Compound, Symmetry, System, Method, Result
GeTaCSn, Pmm2, at 4.5 GPa, rev-vdW-DF2, density of states within about 0.2 eV of the Fermi level 0.534 states/eV per atom; mean Fermi velocity 4.869 10⁵ m/s
ordered NiSe₀.₅Te₀.₅, -, sheet, AM05, density of states within about 0.2 eV of the Fermi level 0.919 states/eV per atom
WC-type WN, -, -, PBE, density of states within about 0.2 eV of the Fermi level 0.513 states/eV per atom; mean Fermi velocity 7.091 10⁵ m/s
CoIr₂, P-3m1, -, LDA, density of states within about 0.2 eV of the Fermi level 1.137 states/eV per atom; mean Fermi velocity 4.524 10⁵ m/s; spin polarisation near the Fermi level -11.93 %; largest spin moment on one atom 1.277 μB